Q: What does r2SCAN on r2SCAN+rVV10 geometries give for a surface Ga atom (bonded to 4 O, and to F of the adsorbate; 1.8 Å below the adsorbate-free surface's top heavy atom) beside reacted NF3 (split into FNO (with O from the slab, with no bond to the surface), F (on Ga and Zn) and F (on Ga)) on amorphous InGaZnO4 with 6.9 OH per nm² (coverage 0.86 per nm²) (remark: one small patch, and a learned potential made the glass; the surface is metastable, as it has a lower form; other products may be lower)?
A: The Bader charge of Ga (ground state) is 1.98 e and the Bader charge of Ga (with the core hole, counting its charge) is 2.37 e.